When InGaN2 (P3m1) (-4.5% uniaxial strain along [1-100], other dimensions held) is calculated with MACE-MPA-0 (machine-learned potential), the E(ε) − E(0) is 17.81 meV/atom and the longitudinal stress in uniaxial tension (+) or compression (−) is -9.669 GPa. We ran SevenNet-0 (machine-learned potential) on W5Mo2N7 (P-6m2) (+3% shear strain between [0001] and [11-20]) and found that its E(ε) − E(0) is 0.865 meV/atom and its τ$_{shear}$ is 1.065 GPa. We ran PET-OMAD-S+D3(BJ) (machine-learned potential) on InHF$_{2}$ (P4/mmm, tetragonal) (-2.4% equibiaxial strain in (001)) and found that its cell volume per atom is 15.5 Å^3/atom. We ran PET-MAD-S 1.6 (machine-learned potential) on a sheet of Sn2PtS4Se2 (+0.8% biaxial strain in its plane) and found that its E(ε) − E(0) is 1.472 meV/atom and its average in-plane stress (tensile positive) is 0.736 N/m.